{"compound": "Sr2Pd4Ga3Al", "space_group": "No. 115", "method": "r2SCAN meta-GGA", "ε_1 at 633 nm": -12, "imaginary part of the dielectric constant at a wavelength of 633 nm": 11}
{"compound": "BaRuV2O8", "space_group": "No. 147", "method": "r2SCAN meta-GGA", "average ruthenium spin moment with its induced spin polarisation included [Bohr magnetons]": 2}
{"compound": "C8H8Cu2Mo4N4O13", "space_group": "No. 2", "method": "r2SCAN+rVV10", "computed band gap E_g [eV]": 0.92}
{"compound": "Ta2Ge", "space_group": "Pnma", "method": "r2SCAN meta-GGA", "bulk modulus K [GPa]": 210}